Calculations on Sn4CuAu3 (100) (space group C2/m) (slab thickness = 5.4 Å) with DFT (PBEsol) yield a work function of 4.57 eV.

Calculations on a two-dimensional structure of beta-PbO (space group Pbcm) (2 ML) with PBE+D3(BJ) (remark: doubtful) yield an orientationally averaged effective hole mass (harmonic average) of 2.010 m_e.

With r2SCAN meta-GGA, we obtain for the point defect Si(C)^{0} in CSi3 (space group P-4m2) (32-atom host supercell) an electronic DOS in a window of about ±0.4 eV centered on the Fermi energy of 0.087 states/eV per atom.

With DFT-LDA, we obtain for ZnCdMgO3 (space group Cm) a calculated widest band gap in the vicinity of the Fermi level of 0.829 eV and a calculated ε(lowest unoccupied) − ε(highest occupied) of 0.829 eV.

Calculations on AuPt (10-10) (space group R-3m) (slab thickness = 4.1 Å) with DFT (PBE) yield a work function of 5.54 eV.

With DFT (PBEsol), we obtain for a (110)-oriented slab of ZnPdZr2 (around 10 angstroms thick, outermost palladium swapped out for gold) a calculated band gap of 0.00 eV.

Calculations on Cu2Co (001) (space group I4/mmm) (slab thickness = 11.0 Å) with DFT-LDA (remark: doubtful: it includes the strain energy of another functional's geometry) yield a surface energy σ of 2.01 J/m2.

With r2SCAN+SOC, we obtain for Sn2Ag3Li3 (space group Pmm2) an electronic DOS in a window of about ±0.4 eV centered on the Fermi energy of 0.258 states/eV per atom.

With DFT (PBE), we obtain for ordered MgSn0.75Si0.25N2 (space group P3m1) a bulk modulus B0 of 121 GPa.

With WC, we obtain for the point defect Se(Bi) in zinc-blende BiGa (space group F-43m) (25% Se-doped) (remark: doubtful) an electronic DOS in a window of about ±0.4 eV centered on the Fermi energy of 0.267 states/eV per atom.

Calculations on Al6NbTi (space group Cmmm) with AM05 yield an electronic DOS in a window of about ±0.4 eV centered on the Fermi energy of 0.320 states/eV per atom.

Calculations on In4P3Sb (space group I-42m) with PBE+D3(BJ) yield a single-crystal elastic constant C44 of 36.22 GPa, a Hill-averaged Poisson ratio of 0.295, a Vickers hardness (empirical model) of 4.124 GPa, a longitudinal sound velocity vl (polycrystalline) of 4.332 km/s, a transverse sound velocity vt of the polycrystalline aggregate of 2.335 km/s and a Debye temperature from elastic wave velocities of 255.8 K.

With DFT (PBEsol), we obtain for SnSi2GeO8 (space group P-1) an average high-frequency dielectric constant of 3.982 and a n_avg (long-wavelength limit, mean over directions) of 1.996.

Calculations on a (100) film of YMnAl (about 10 Å thick (on the ordered crystal's own axes), with Pb for the outermost Al) with DFT (PBEsol) yield a work function of 3.70 eV.

With SCAN, we obtain for a (001)-oriented slab of TaAlO4 (around 10 angstroms thick, outermost oxygen swapped out for tellurium) a calculated smallest valence-to-conduction band gap at the same k-point of 0.423 eV.

Calculations on the point defect Br(S) (site 3 of 3) in ordered SnS1.5Se0.5 (space group P3m1) (sublattice concentration 1/12) with PBE+D3(BJ) yield an a-axis length of 3.732 angstrom, a cell length c of 11.89 angstrom, a mean dopant-site bond length (CN = 3) of 2.878 angstrom and a change in average atomic volume of 2.781 %.

With r2SCAN meta-GGA, we obtain for a neutral Ca vacancy in CaCuF4 (space group I4/mcm) (24-atom cell) a calculated widest band gap in the vicinity of the Fermi level of 4.468 eV and a calculated ε(lowest unoccupied) − ε(highest occupied) of 0.000 eV.

With HSE06 hybrid DFT, we obtain for the (110) surface of CuAlTe2 (space group I-42d) (8.5 Å film) an ionization potential (IP) of 5.61 eV.

Calculations on InGa2N3 (space group R3) with HSE06@PBE yield a calculated widest band gap in the vicinity of the Fermi level of 1.952 eV and a calculated ε(lowest unoccupied) − ε(highest occupied) of 1.952 eV.

Calculations on the point defect Sb(Sn) in GeSiCSn (space group P3m1) (sublattice concentration 1/9) with PBE+D3(BJ) yield an electronic DOS in a window of about ±0.4 eV centered on the Fermi energy of 0.123 states/eV per atom.

Calculations on MnVB2 (010) (space group Amm2) (slab thickness = 4.5 Å) with DFT (PBEsol) (remark: doubtful) yield a net magnetization of 0.38 μB per atom.

With PBEsol+D3(BJ), we obtain for Al4Ba (100) (space group I4/mmm) (slab thickness = 11.3 Å) (remark: doubtful: it includes the strain energy of another functional's geometry) a surface energy σ of 1.20 J/m2.

With DFT (PBEsol), we obtain for GaAlSc4N6 (space group C2/m) a longitudinal sound velocity vl (polycrystalline) of 9.242 km/s, a transverse sound velocity vt of the polycrystalline aggregate of 5.474 km/s and a Debye temperature from elastic wave velocities of 825.4 K.

Calculations on TiS (11-20) (space group P-6m2) (slab thickness = 9.6 Å) with DFT (PBE) yield a work function of 3.53 eV.

Calculations on a sheet of In2TeSe (space group Cm) (2 layers) with HSE06@PBE (remark: doubtful) yield an ionization potential (IP) of 5.72 eV.

Calculations on the point defect N(O) (site 5 of 6) in V3WO8 (space group Pmm2) (12.5% N-doped) with HSEsol yield a net μ_spin per cell of 3.999 Bohr magnetons and a largest atomic spin magnetic moment of 1.536 Bohr magnetons.

With DFT (PBEsol), we obtain for Be5MgB4O12 (space group P2/m) a crystal density of 3.141 g/cm3, an average nearest-neighbour interatomic distance of 1.515 angstrom, an a-axis length of 4.334 angstrom, a lattice constant b of 7.765 angstrom, a cell length c of 4.838 angstrom and a conventional unit cell angle β of 98.55 deg.

Calculations on ordered Ge0.75Si0.25 (11-20) (space group P3m1) (11.9 Å film with H-terminated surfaces) with PET-MAD-S 1.6 (machine-learned potential) yield a γ (relative to bulk and molecular H2) of 0.381 J/m2.

Calculations on the point defect Ga(Sb)^{0} in ordered GaP0.5Sb0.5 (space group P-4m2) (referenced to the elemental phases, 32 atoms per supercell, biaxial ε∥ = +1% in (001)) with r2SCAN meta-GGA (remark: doubtful: it includes the strain energy of another functional's geometry) yield an E_f of 1.38 eV.

With r2SCAN meta-GGA, we obtain for Ga3AlO6 (space group R3) an a-axis length of 4.929 angstrom and a cell length c of 13.32 angstrom.

Calculations on the point defect Ni(Mo) in Mo (space group Im-3m) (sublattice concentration 1/32) with DFT (PBE) yield an electronic DOS in a window of about ±0.4 eV centered on the Fermi energy of 0.728 states/eV per atom.

Calculations on the point defect Ti(Sc) in ScLa3Ge3 (space group P-6m2) (sublattice concentration 1/4) with RPBE yield an electronic DOS in a window of about ±0.4 eV centered on the Fermi energy of 0.699 states/eV per atom, a spin polarisation in the vicinity of the Fermi level of 10.83 %, a net μ_spin per cell of 1.218 Bohr magnetons and a largest atomic spin magnetic moment of 0.801 Bohr magnetons.